First-principles data

a learned potential, which relaxed it where DFT didn't gives Cs₂C₃O₇ in P2₁, No. 4 a formation energy, as a learned potential alone relaxes it of -1.685 eV per atom.